DFT results

tetragonal Zr<sub>4</sub>IrCu (P4/mmm) was studied in DFT-LDA, where its electronic DOS in a window of about ±0.4 eV centered on the Fermi energy equals 0.804 states/eV per atom.

Within r2SCAN+D3(BJ), monoclinic SiGeS<sub>2</sub>Se<sub>2</sub> (C2/m) (1/1 superlattice) is found to have a cell volume per atom of 26.8 A^3/atom.

Within SevenNet-l3i5 (machine-learned potential), hexagonal NaLaNiCuAs<sub>2</sub> (P-6m2) (2/2 superlattice) is found to have a cell volume per atom of 20.4 A^3/atom.

hcp indium (P6<sub>3</sub>/mmc) was studied in GW (G0W0 from PBEsol), where its calculated energy band gap equals 0.00 eV. Measurements on In (I4/mmm) find a band gap of 0 eV (a metal, no gap).